DFT results

According to HISS, interstitial H in amorphous In-Ga-Zn oxide (In:Ga:Zn = 2:3:1) (mean over sites) (remark: a learned potential made the glass; not checked against measurements; in r2SCAN it would probably ionise first at some sites) has a lowest saddle-point energy relative to the initial site for one H hop between metals, q = -1 of 1.02 eV. At the PBEsol with a finer k-mesh on r2SCAN+rVV10 geometries level, a zero-bias junction of FE ZrO2(111) (Pca2_1) with N-terminated WN(0001) on both sides (6-cation-layer monodomain film, abrupt interfaces, NiAs-type WN electrodes strained to match, cubic fluorite as the polarization reference) (remark: the same calculation in HSE06 missed its lab check; an electrode reconstructed) shows an n-type Schottky barrier with polarisation pointing away from the interface of 3.15 eV, a Schottky barrier for electrons Φ_Bn (P toward the contact) of 2.32 eV, a φ_Bp at the interface where P points from the electrode into the film of 0.58 eV and a hole barrier Φ_h at the interface with positive bound polarization charge of 1.41 eV. According to binary-encounter-Bethe (BEB) theory on Hartree-Fock orbitals with an ωB97M-V threshold, gaseous SiF3(SMe) (name: trifluoro(methanethiolato)silane) (remark: not checked against measurements) has a total ionization cross section at an incident electron energy of 100 eV of 10.4 Å², a total ionization cross section at an incident electron energy of 200 eV of 8.86 Å², a total ionization cross section at an incident electron energy of 500 eV of 5.51 Å² and a total ionization cross section at an incident electron energy of 1000 eV of 3.43 Å². According to transition-state theory on optB88-vdW//r2SCAN+rVV10, the reaction Si-H* + MoOCl4 → Si-MoOCl3* + HCl on (0001) face of 4H-SiC with a single hydrogen atom on every outermost silicon (0.98 nm² supercell, gas pressure 10 Pa) (remark: r2SCAN+rVV10 missed its lab check on sticking probabilities; a lower path may exist; a spin crossing wasn't calculated; an electron probably moves on adsorption; on the hexagonally stacked one of this polytype's two terraces; with estimated vibrations) has a log10 of the forward rate constant from the adsorbed state (s⁻¹) at 250 °C of -12.7. At the HSE06 (partly with r2SCAN force constants) + T-matrix and Boltzmann transport level, N on Ge's site in zinc-blende GeSi (space group F-43m) (ordered model, neutral, 1 unpaired electron, N relaxed off the site, 1e20 defects/cm³, 300 K, relaxation-time approximation) (remark: the same calculation in r2SCAN missed its lab check; leaves out scattering by the defect's spin or reorientation; from a small supercell, whose images affect the defect strongly; the real, disordered material conducts heat much less well) shows a phonon frequency f_50 at 50% of the accumulated κ_ph of 1.4 THz and a MFP below which phonons contribute 50% of the lattice thermal conductivity of 1000 nm. At the rev-vdW-DF2//r2SCAN+rVV10 level, MoCl5 adsorbed on a full inhibitor layer of butylphosphonic acid (bound by BuPO3H2 → PC4H10O3* + ½ H2; 5.6 per nm²) on bare TiN(100) (1.78 nm² cell) (remark: not checked against measurements; the adsorbed precursor is ionized, so this holds only at about one per cell) shows a molecular adsorption energy, E(surface + molecule) − E(surface) − E(molecule) of -0.96 eV. According to HSE06 on r2SCAN geometries, an In atom (bonded to 6 O; 3.02 Å from the defect) at interstitial H (charge -1; as a hydroxyl; nearest metals Ga at 2.3 Å, Ga at 2.5 Å, Zn at 2.8 Å, In at 2.9 Å and In at 3.0 Å) in amorphous InGaZnO4 (a-InGaZnO4) (remark: such values missed their lab check, which had only other elements; a learned potential made the glass; it may ionize in a larger cell; metals trap two of the electrons, and in HSE06 such forms are almost never as stable as charge +1; includes a lasting rearrangement of the glass) has a ¹¹⁵In quadrupolar coupling constant C_Q of -181 MHz. At the r2SCAN with HSE06 band edges level, interstitial H in zinc-blende gallium phosphide (space group F-43m) shows a (+1/-1) charge transition level above the VBM of 1.27 eV and a (+1/-1) charge transition level below the CBM of 0.98 eV. At the ωB97X-D3(BJ) level, gaseous Sn(tBu)(NMe2)2⁻ (singlet, anion of: (tert-butyl)bis(dimethylamido)tin) shows a Sn–C distance (center to ligand) of 2.269 Å, a min. Sn-N distance (centre to ligand) of 2.114 Å, a max. central atom-ligand distance d(Sn-N) of 2.143 Å, a smallest angle subtended at tin by its carbon and nitrogen neighbours of 96 °, a largest C–Sn–N bond angle of 99 ° and a N-Sn-N bond angle of 91 °. At the LDA level, calcium-doped ZnO, hexagonal BN-like polymorph with planarity enforced, 33.3% cation-site doping (σ = 0, single SQS configuration, Zn32Ca16O48) (remark: the same calculation in HSE06 missed its lab check) shows a theoretical band gap E_g (counting any defect levels) of 1.66 eV. At the RPBE + defect scattering theory level, Cu on Al's site in Al (space group Fm-3m) shows a residual resistivity increase per at.% of defects, dilute limit of 0.689 μΩ cm per at.%. According to HSE06 (partly with r2SCAN force constants) + T-matrix and Boltzmann transport, an In-on-Si substitution in β-silicon nitride (charge state -3, off-site In (interstitial–vacancy-like), free-carrier scattering neglected, defect concentration 1×10²⁰ cm⁻³) (remark: the same calculation in r2SCAN missed its lab check on dopants that give free carriers; this method makes the pure crystal's conductivity far too high) has a mean phonon-defect scattering rate at 2 THz (mass perturbation only) of 1.6 ns⁻¹, a mean phonon-defect scattering rate at 3 THz (mass perturbation only) of 15 ns⁻¹, a mean phonon-defect scattering rate at 4 THz (mass perturbation only) of 59 ns⁻¹, a mean phonon-defect scattering rate at 6 THz (mass perturbation only) of 190 ns⁻¹, a mean phonon-defect scattering rate at 8 THz (mass perturbation only) of 90 ns⁻¹ and a mean phonon-defect scattering rate at 12 THz (mass perturbation only) of 65 ns⁻¹. At the transition-state theory on PBEsol level, a single Ru adatom on the Cu(111) surface whose outermost layer is one-quarter Mn (remark: not checked against measurements; a lower route may have been missed; functionals disagree on its spin; the added element's arrangement is assumed) shows a hopping rate per path in the easiest direction at 25 °C of 2300 s⁻¹, a hopping rate per path in the easiest direction at 100 °C of 140000 s⁻¹, a hopping rate per path in the easiest direction at 250 °C of 1.6e+07 s⁻¹ and a hopping rate per path in the easiest direction at 400 °C of 2.1e+08 s⁻¹. According to ωB97X-D3(BJ), the transition state of the gas-phase silylation TiF4 + Si2H6 → Ti(SiH3)F3 + SiH3F (singlet path) has an imaginary frequency magnitude of 275 cm⁻¹, a r_Ti–Si (extra reactant–reactant bond) of 2.73 Å, a bond order (Mayer) of the additional Ti···Si bonding interaction between the reactants of 0.34 and a Hirshfeld partial charge summed over the first reactant's atoms of -0.16 e. At the transition-state theory on r2SCAN+rVV10 (no better than guessing on published processes) level, the initial uptake of tetrakis(dimethylamido)hafnium with no inhibitor on pristine NiAl(110) against an amorphous HfO2 surface carrying 6.7 OH groups per nm² (precursor partial pressure 10 Pa) (remark: this method missed its lab check on sticking probabilities; first steps on ideal surfaces, not a film's selectivity; one patch of a glass that a learned potential made; this approach missed its lab check on selectivity; uptake on NiAl(110) may be too high) shows a log₁₀ of the uptake selectivity ratio, NiAl(110) over HfO2, at 150 °C of 0.0, a log₁₀ of the uptake selectivity ratio, NiAl(110) over HfO2, at 250 °C of 0.0 and a log₁₀ of the uptake selectivity ratio, NiAl(110) over HfO2, at 350 °C of 0.0. According to B2GP-PLYP-D3(BJ)//ωB97X-D3(BJ), the unimolecular decomposition of CF3OCHF2(g) to CF3OCF2(g) and H(g) (parent molecule: difluoromethyl trifluoromethyl ether) (remark: not checked against measurements) has a bond dissociation energy at 0 K of 4.35 eV. According to r²SCAN, interstitial F in Mo3Al (space group Pm-3n) (another low-energy site, F with 1 Al and 3 Mo neighbors, 1.47 Å from the nearest ideal Al lattice position) (remark: not checked against measurements) has an energy relative to the most stable r2SCAN site (F with 1 Al and 3 Mo neighbors) excluding zero-point energy of 0.08 eV. According to RPBE ΔSCF on r2SCAN+rVV10 geometries, a C atom (in C5O5W; bonded to O and W, and to 3 W of the surface; C-O 1.38 Å, C-W 2.25 Å, C-surface W 2.09 to 2.27 Å) of reacted W(CO)6 (split into C5O5W (on W) and CO (on W)) on pristine W(110) (adsorbed at an areal density of 0.88/nm²) (remark: its lab check passed, but had no case like this; other products may be lower) has a C 1s binding energy (referenced to the Fermi level, calibrated to one measured line) of 284.40 eV. At the GGA-PBEsol level, an ordered alloy with Zn on 1 of 8 Al sites in AlN (space group P63mc) (wurtzite structure, neutral Al7ZnN8 cell of symmetry P3m1, in shear on (10-10) along [-12-10], other stresses relaxed) (remark: not checked against measurements; the magnetic moment jumps along the path; earlier instabilities weren't tested) shows a τ_ideal (true shear stress, first peak) of 14.4 GPa, a γ_eng at τ_peak of 22.7 % and a change in ideal shear strength relative to the pure host of -14.3 %. At the RPBE//rev-vdW-DF2 level, adsorbed CHNH on Ru(0001) (remark: the same calculation in rev-vdW-DF2 missed its lab check) shows an E_form (ref. CH4(g), NH3(g), H2(g)) of 1.48 eV. At the B3LYP-D4/C-PCM level, the fourth transition state in the aqueous cleavage of the Si-N bond of SiF3-N(SiH3)2 (a cluster model of silicon nitride) by water (helped by H3PO4) (3 further explicit waters, etchant at 1 mol/L, associative path; at this point: Si-N breaks) shows a silicon–nitrogen separation along the bond to the leaving group of 2.347 Å and an imaginary frequency magnitude of 178 cm⁻¹. At the PBEsol + spin-orbit coupling + Landauer transport level, Si at the Σ5 (210)[001] symmetric tilt grain boundary in fcc Ir (substituting for Ir, 1.21 solute atoms per nm²) (remark: the same calculation in r2SCAN missed its lab check on pure metals' clean boundaries; may not be converged) shows a solute contribution to the specific grain boundary resistance of 0.102 fΩ m², an area-normalized resistance of 0.598 fΩ m², a mean electron reflectivity of 53.9 % and an area-normalized Landauer conductance of 0.9013 ×10¹⁵ S/m². At the DD-PBE0 on HSE06 geometries level, the complex formed by a C-on-Al substitution and a missing Al atom in alpha-aluminum oxide (charge +3, spin 5/2, about C1 symmetry, nucleus: O with 4 Al at 1.86 to 2.07 Å, 2.46 Å from the atom with the most spin) shows a ¹⁷O A_iso of -4.42 MHz, a ¹⁷O anisotropic hfi parameter (A∥ − a)/2 of -4.42 MHz, a C_Q(¹⁷O) of -0.71 MHz and a net spin within the atom's Voronoi cell of 0.132 electrons. At the HSE06-D3(BJ)//r2SCAN+rVV10 level, bis(ethylcyclopentadienyl)ruthenium adsorbed on a full inhibitor layer of 1,3-diisopropylimidazol-2-ylidene (bound by IiPr + H* → C9H17N2*; 0.7 per nm²) on amorphous SiO2 with 4.1×10¹⁴ OH/cm² (in-plane cell area 1.45 nm²) (remark: not checked against measurements; one patch of a glass that a learned potential made; the slab has a lower form) shows a molecular adsorption energy, E(surface + molecule) − E(surface) − E(molecule) of -0.96 eV. According to RPBE ΔSCF on r2SCAN+rVV10 geometries, a surface Ru atom (bonded to 6 Al and 4 Ru, and to F and Si of the adsorbate; level with the adsorbate-free surface's top heavy atom) beside intact adsorbed SiF4 on pristine RuAl(110) (adsorbed at an areal density of 1.00/nm²) (remark: its lab check passed, but had no case like this; partly dissociated, with a bond stretched by over 18%; at best metastable, as a reacted form is lower) has a XPS chemical shift of Ru 3d5/2 from the substrate component of -0.11 eV. According to RPBE ΔSCF on r2SCAN+rVV10 geometries, a C atom (bonded to 2 H, O and C; one of 4 alike) of intact adsorbed Si(OEt)4 on pristine NiAl(110) (adsorbed at an areal density of 1.08/nm²) (remark: its lab check passed, but had no case like this; partly dissociated, with a bond stretched by over 18%; the hole is probably overscreened in this small cell) has a C 1s binding energy (referenced to the Fermi level, calibrated to one measured line) of 286.75 eV. At the rev-vdW-DF2 level, the surface step AlH2(N(CH3)2)* → AlH2* + N(CH3)2* on the Al/Ir-terminated IrAl(110) surface (remark: this method missed its lab check; a bond is so stretched that an adsorbate may be little more than its pieces) shows a forward activation barrier from the adsorbed reactant of 0.98 eV. At the ωB97M-V/SMD//B3LYP-D4 with 12 explicit outer waters plus a DLPNO-CCSD(T) correction found without them level, the reaction [Ga(C2O4)(H2O)4]⁺ + C2O4²⁻ ⇌ [Ga(C2O4)2(H2O)2]⁻ + 2 H2O in aqueous solution (ligand, in any protonation state: oxalate) (remark: the same calculation in ωB97M-V/SMD missed its lab check; the method's mean absolute error on like measurements is 2.3 log units) shows a log₁₀ K_bind (25 °C) of 7.4. According to r2SCAN + a Boltzmann size-effect model, β-brass (CuZn) (monocrystalline with (110) top facet, current flow in the plane of that facet and normal to [001], zero surface specularity) (remark: not checked against measurements; its bulk resistivity comes from a calculation that missed its lab check) has a line resistivity at 295 K (5 nm CD, aspect ratio 1) of 20.2 μΩ cm, a line resistivity at 295 K (10 nm CD, aspect ratio 1) of 11.8 μΩ cm and a line resistivity at 295 K (20 nm CD, aspect ratio 1) of 7.61 μΩ cm. At the r2SCAN+rVV10//rev-vdW-DF2 level, the reaction 3 RuSi(s) + RuH2(PF3)4(g) → 4 RuP(s) + 3 SiF4(g) + H2(g) (remark: this method missed its lab check, putting depositions too far uphill) shows an electronic contribution to the reaction energy of -8.93 eV, a free energy change of the reaction at 200 °C, 1 bar of each gas of -11.00 eV, a free energy change of the reaction at 300 °C, 1 bar of each gas of -11.39 eV and a free energy change of the reaction at 400 °C, 1 bar of each gas of -11.78 eV. At the RPBE level, the fcc Cu(111) / bcc Mo(110) junction (the lowest in energy of 3 small samples, listed from the bottom up, matched at 10:8 surface cells, strained by up to 0.9%, each crystal's close-packed rows turned from the last one's by 6°, with about 25% of the atoms exchanged at random between the two interfacial planes) (remark: the same calculation in r2SCAN missed its lab check; the mixing is imposed, and needn't be stable) shows a work of adhesion W_ad of the Cu (lower)/Mo (upper) interface, including the energy of unmixing of 2.35 J m-2. At the LDA + Kubo-Greenwood on PBEsol geometries level, randomly distributed Ca vacancies in Al2Ca (space group Fd-3m) (18% of Ca sites, equivalent to 5.9 per 100 total lattice sites, no thermal vibrations, isotropic average) (remark: not checked against measurements) shows a residual resistivity ρ_0 of 21.0 μΩ cm and a residual resistivity per unit defect concentration of 3.6 μΩ cm per % of sites.